Computed values

Crystal; Symmetry; Case; Theory; Theoretical band gap Eg [eV]
HfTa3O8; Pmmm; -4.5% uniaxial deformation along [010], cell otherwise fixed; PBE; 0.00
SnZnSe2; -; free-standing 2D crystal, at the lattice parameters of SnZnS2; PBE; 0.77
Pb3HfNb2O9; Cmmm; (001) in-plane biaxial strain of -1%; WC; 0.00
PbSnP2; R3m; +4.5% biaxial strain in the (0001) plane; PBE+D3(BJ); 0.00